HSE06 gives AgCuMgSiTe4 (I-4) a calculated band gap of 1.51 eV.
HSE06 gives Ti2VO5 (Cmcm) a calculated band gap of 0.00 eV.
HSE06 gives Ra2CuScO4 (P4/mmm) a calculated band gap of 3.65 eV.
HSE06 gives SrSn2O3 (Pcca) a calculated band gap of 2.77 eV.